Simulation summary

Calculations on H₄SnNBr₃ (R3) with MACE-MPA-0 (machine-learned potential) (remark: without LO-TO splitting) yield a highest Γ-point phonon frequency of 3221 1/cm.